First-principles data

Compound, Space group, Method, Result
In3Rh4Sc, "I4/mmm, #139", DFT (r2SCAN), mean Bader basin volume V_Bader of Sc 9.9 Å3; mean Bader basin volume V_Bader of Rh 18.9 Å3; mean Bader basin volume V_Bader of In 15.3 Å3
HgTlCsTe2, "P2/c, #13", r2SCAN+rVV10, mean Bader basin volume V_Bader of Cs 40.5 Å3; mean Bader basin volume V_Bader of Tl 32.4 Å3; mean Bader basin volume V_Bader of Hg 28.4 Å3; mean Bader basin volume V_Bader of Te 46.4 Å3
Pd4LaTe2, "P42/mnm, #136", DFT (r2SCAN), mean Bader basin volume V_Bader of La 22.0 Å3; mean Bader basin volume V_Bader of Pd 18.1 Å3; mean Bader basin volume V_Bader of Te 23.8 Å3
BeZr2P, "P21/m, #11", DFT (r2SCAN), mean Bader basin volume V_Bader of Zr 15.7 Å3; mean Bader basin volume V_Bader of Be 9.8 Å3; mean Bader basin volume V_Bader of P 23.0 Å3
SnAg2AsTe4, "P2/m, #10", r2SCAN+rVV10, mean Bader basin volume V_Bader of Ag 20.3 Å3; mean Bader basin volume V_Bader of Sn 22.4 Å3; mean Bader basin volume V_Bader of As 21.4 Å3; mean Bader basin volume V_Bader of Te 31.3 Å3
UMnLi2Se4, "P2/m, #10", DFT (r2SCAN), mean Bader basin volume V_Bader of Li 4.0 Å3; mean Bader basin volume V_Bader of Mn 12.9 Å3; mean Bader basin volume V_Bader of U 20.3 Å3; mean Bader basin volume V_Bader of Se 33.8 Å3
Ga3Ba2Si2, "C2/m, #12", DFT (r2SCAN), mean Bader basin volume V_Bader of Ba 28.4 Å3; mean Bader basin volume V_Bader of Ga 24.6 Å3; mean Bader basin volume V_Bader of Si 24.7 Å3
MoKCsF6, "P-31c, #163", r2SCAN+U, mean Bader basin volume V_Bader of Cs 38.1 Å3; mean Bader basin volume V_Bader of K 20.1 Å3; mean Bader basin volume V_Bader of Mo 10.5 Å3; mean Bader basin volume V_Bader of F 17.5 Å3
IrBa, "P63/mmc, #194", r2SCAN+rVV10, mean Bader basin volume V_Bader of Ba 42.6 Å3; mean Bader basin volume V_Bader of Ir 26.6 Å3
C13H17BO3, "P-1, #2", r2SCAN+rVV10, mean Bader basin volume V_Bader of C 9.7 Å3; mean Bader basin volume V_Bader of H 6.9 Å3; mean Bader basin volume V_Bader of B 2.1 Å3; mean Bader basin volume V_Bader of O 16.9 Å3
SrCaZr8P12O48, "P-1, #2", DFT (r2SCAN), mean Bader basin volume V_Bader of Sr 18.9 Å3; mean Bader basin volume V_Bader of Ca 14.3 Å3; mean Bader basin volume V_Bader of Zr 10.1 Å3; mean Bader basin volume V_Bader of P 2.8 Å3; mean Bader basin volume V_Bader of O 17.0 Å3
WKCs2F6, "R-3m, #166", r2SCAN+U, mean Bader basin volume V_Bader of Cs 37.4 Å3; mean Bader basin volume V_Bader of K 17.6 Å3; mean Bader basin volume V_Bader of W 13.5 Å3; mean Bader basin volume V_Bader of F 16.9 Å3